According to DFT-PBEsol, InLuGe₂O₇ in C2/m (on the lattice of InScGe2O7) has an optical reflectivity at a wavelength of 589 nm of 11.24 %, a refractive index at a wavelength of 589 nm of 2.009, an imaginary part of the refractive index at 589 nm of 0.000, a refractive index at a wavelength of 193 nm of 2.306 and an imaginary part of the refractive index at 193 nm of 0.607.

According to DFT-PBEsol, anatase (titanium(IV) oxide) (-1.5% uniaxial strain along [100], other dimensions held) (remark: doubtful: two programs disagree under PBEsol) has an optical reflectivity at a wavelength of 589 nm of 21.80 % and an imaginary part of the refractive index at 193 nm of 0.822.

At the DFT-r2SCAN level, NbIrNiAl in P42/mmc shows an optical reflectivity at a wavelength of 589 nm of 49.31 %, a refractive index at a wavelength of 589 nm of 3.453, an imaginary part of the refractive index at 589 nm of 2.724, a refractive index at a wavelength of 193 nm of 1.596 and an imaginary part of the refractive index at 193 nm of 2.435.

According to LAK, Al₂GaSb₂As in I4mm has an optical reflectivity at a wavelength of 589 nm of 60.45 %, a refractive index at a wavelength of 589 nm of 4.376, an imaginary part of the refractive index at 589 nm of 3.918, a refractive index at a wavelength of 193 nm of 0.930 and an imaginary part of the refractive index at 193 nm of 2.479.

According to DFT-r2SCAN, CrMoIr₂ in P2/m has an optical reflectivity at a wavelength of 589 nm of 63.16 %, a refractive index at a wavelength of 589 nm of 5.196, an imaginary part of the refractive index at 589 nm of 4.247, a refractive index at a wavelength of 193 nm of 1.155 and an imaginary part of the refractive index at 193 nm of 2.919.

According to DFT (LDA), stannite Cu2HgSnSe4 in I-42m has an optical reflectivity at a wavelength of 589 nm of 30.16 %, a refractive index at a wavelength of 589 nm of 2.845, an imaginary part of the refractive index at 589 nm of 1.228, a refractive index at a wavelength of 193 nm of 1.816 and an imaginary part of the refractive index at 193 nm of 1.983.

According to DFT-PBEsol, InSb in Cmcm (at 4 GPa) has an optical reflectivity at a wavelength of 589 nm of 77.73 %, a refractive index at a wavelength of 589 nm of 3.060, an imaginary part of the refractive index at 589 nm of 6.203, a refractive index at a wavelength of 193 nm of 0.507 and an imaginary part of the refractive index at 193 nm of 2.305. Experiment gives InSb (phase not stated) at ambient pressure a refractive index of 4 (at the band-gap energy).

At the DFT-r2SCAN level, LaPt₄Si in Cmmm (on the lattice of LaNi4Si) shows an optical reflectivity at a wavelength of 589 nm of 62.29 %, a refractive index at a wavelength of 589 nm of 3.049, an imaginary part of the refractive index at 589 nm of 3.993, a refractive index at a wavelength of 193 nm of 1.978 and an imaginary part of the refractive index at 193 nm of 2.000.

According to BEEF-vdW, Hf₂V₃Fe in R3̄m has an optical reflectivity at a wavelength of 589 nm of 65.74 %, a refractive index at a wavelength of 589 nm of 3.068, an imaginary part of the refractive index at 589 nm of 4.390, a refractive index at a wavelength of 193 nm of 1.162 and an imaginary part of the refractive index at 193 nm of 2.255.

According to MS-PBEl, Ti₄RuAu in P4/mmm (+2.4% uniaxial strain along [001]) has an optical reflectivity at a wavelength of 589 nm of 58.88 %, a refractive index at a wavelength of 589 nm of 3.735, an imaginary part of the refractive index at 589 nm of 3.730, a refractive index at a wavelength of 193 nm of 1.134 and an imaginary part of the refractive index at 193 nm of 2.375.

At the DFT-r2SCAN level, ZnBi₂O₆ in C2 shows an optical reflectivity at a wavelength of 589 nm of 25.67 %, a refractive index at a wavelength of 589 nm of 2.779, an imaginary part of the refractive index at 589 nm of 0.821, a refractive index at a wavelength of 193 nm of 1.900 and an imaginary part of the refractive index at 193 nm of 0.585.

According to TASK, PbSn₂ZnTe₄ in Pmm2 has an optical reflectivity at a wavelength of 589 nm of 48.91 %, a refractive index at a wavelength of 589 nm of 3.804, an imaginary part of the refractive index at 589 nm of 2.589, a refractive index at a wavelength of 193 nm of 1.181 and an imaginary part of the refractive index at 193 nm of 1.553.

According to DFT-r2SCAN, MgLaPd₂ in R3̄m has an optical reflectivity at a wavelength of 589 nm of 50.29 %, a refractive index at a wavelength of 589 nm of 2.012, an imaginary part of the refractive index at 589 nm of 2.668, a refractive index at a wavelength of 193 nm of 0.996 and an imaginary part of the refractive index at 193 nm of 1.734.

According to DFT-PBEsol, CdSnZn₂O₄ in P2/m has an optical reflectivity at a wavelength of 589 nm of 30.49 %, a refractive index at a wavelength of 589 nm of 3.155, an imaginary part of the refractive index at 589 nm of 0.945, a refractive index at a wavelength of 193 nm of 1.907 and an imaginary part of the refractive index at 193 nm of 1.134.

According to SCAN, ordered Ba₀.₅Ca₀.₅Cd₂As₂ in Cmmm has an optical reflectivity at a wavelength of 589 nm of 43.41 %, a refractive index at a wavelength of 589 nm of 4.274, an imaginary part of the refractive index at 589 nm of 1.548, a refractive index at a wavelength of 193 nm of 0.921 and an imaginary part of the refractive index at 193 nm of 2.092.

At the DFT-PBEsol level, chalcopyrite copper indium disulfide in I4̄2d (+3% uniaxial strain along [100]) shows an optical reflectivity at a wavelength of 589 nm of 29.47 %, a refractive index at a wavelength of 589 nm of 2.943, an imaginary part of the refractive index at 589 nm of 1.070, a refractive index at a wavelength of 193 nm of 2.125 and an imaginary part of the refractive index at 193 nm of 1.823. In the lab, unstrained CuInS2 (chalcopyrite, I-42d) shows a refractive index of 2.6.